Calculated properties

We ran r²SCAN on the (110) surface of WMoGe2Si2 (space group P4/mmm) (4.6 Å film) and found that its mean distance to the nearest neighbour is 2.567 Å, its distance between the film's outermost nuclei is 2.703 Å and its shortest distance between two atoms is 2.503 Å.